Computed values

DFT (r2SCAN) run on InGaAl2N4 [I-42m], +1.2% biaxial strain in the (001) plane finished: softest optical mode frequency at q = 0 (negative if unstable) = 176.7 cm^-1
DFT (PBEsol) run on Ga3AlN3P [R3m] finished: elastic stiffness constant C33 = 293.7 GPa, elastic stiffness constant C44 = 69.36 GPa, ν_VRH = 0.268, Vickers hardness H_V from an empirical formula = 12.34 GPa, longitudinal sound velocity v_l (polycrystalline) = 7.265 km s⁻¹, transverse acoustic velocity v_T in polycrystalline form = 4.091 km s⁻¹